| Crystal | Theory | Remark | Transition-state Hf–N bond length for the bond being broken [Å] | dTS(N-H), forming bond [Å] | Magnitude of the TS imaginary frequency with the slab atoms held fixed [1/cm] | net adsorbate charge at the transition state from Bader analysis [e] | ΔZPE‡ (forward) [eV] |
|---|---|---|---|---|---|---|---|
| reaction Hf(N(CH3)2)2(NH)* + H* → Hf(N(CH3)2)(NH)* + HN(CH3)2* on Hf/N-terminated HfN(100) | rev-vdW-DF2 | the program warned about an electronic state; the saddle is only one stage's, and another may be higher; DFT didn't follow the whole path | 2.29 | 1.31 | 1130 | -0.42 | -0.01 |